Simulation summary

cubic perovskite BaMoO₃ [Pm3̄m], -2% biaxial strain parallel to (110) by DFT (PBEsol) => density 7.378 g/cm³, mean distance to the nearest neighbour 2.146 Å, shortest distance from O to its first shell of neighbours 1.968 Å, longest distance from O to its first shell of neighbours 2.006 Å, strain normal to the (110) plane 1.793 % [lab value: unstrained BaMoO3 (perovskite type, Pm-3m): density = 7.079 g/cm³ (X-ray cell volume)]
AgZn [R-3m] by DFT (PBEsol) => density 9.365 g/cm³, mean distance to the nearest neighbour 2.753 Å, lattice constant a 2.829 Å, lattice constant c 13.30 Å, shortest distance from Ag to another atom 2.753 Å
InGaN2 [P3m1] by DFT-LDA => density 6.755 g/cm³, mean distance to the nearest neighbour 1.977 Å, lattice constant a 3.324 Å, lattice constant c 5.460 Å, mean distance from the Ga site to its 4 nearest neighbours 1.981 Å
YGaAl₄N₆ [Cm] by DFT (PBE) => density 4.061 g/cm³, mean distance to the nearest neighbour 1.927 Å, lattice constant a 17.07 Å, lattice constant b 3.245 Å, lattice constant c 5.177 Å, β of the conventional cell 90.59 °